Computed values

Task: estimate the r2SCAN with a full core hole result for an O atom (neighbours Zn at 1.93 Å (which has 4 O), Zn at 1.96 Å (4 O), Zn at 1.99 Å (4 O), Zn at 2.28 Å (4 O)) in amorphous In-Zn oxide (In:Zn = 1:5) (defect-free, quenched sample 4, 1 eV broadening, energy scale calibrated to ZnO's measured peak) (remark: such values missed their lab check; a learned potential made the glass).
Answer: rising-edge energy at 0.25 Mb in the O K-edge absorption spectrum 531.73 eV, O K-edge XAS intensity-weighted average energy (IWAE, 528–548 eV) 538.82 eV, E$_{peak}$ (O K-edge XAS, peak 1 of 3) 533.6 eV, O K-edge NEXAFS peak energy (2nd peak out of 3) 538.1 eV and O K-edge absorption peak energy (3rd of 3 peaks) 540.4 eV